Calculated properties

compound  case  method  remark  separation above the conduction band edge of the valley at 0.21 of the way from Γ to Z, undoped host [eV]  doping-induced change in the energy of the electron valley at 0.21 along the Γ→Z line above the conduction band edge [eV]  separation of the R conduction valley above the conduction band edge in the pristine host [eV]  Δ(E_R − E_CBM) of the conduction valley at R on doping [eV]
germanium-doped InAlP2 (P-4m2) containing 6.8×10²⁰ cm⁻³ of substitutional Ge_Al (6.25% of that sublattice)  ordered alloy supercell, periodic charge-neutral doping, pristine r2SCAN lattice constants, SOC not included  LAK on r²SCAN geometries  not checked against measurements  0.137  -0.044  0.323  0.012
P-4m2 InAlP2 doped with 3.4×10^20 cm^-3 Si on P sites (1.56% substitution)  ordered alloy supercell, periodic charge-neutral doping, pristine r2SCAN lattice constants, SOC not included  r2SCAN  not checked against measurements  0.133  0.002  0.264  0.002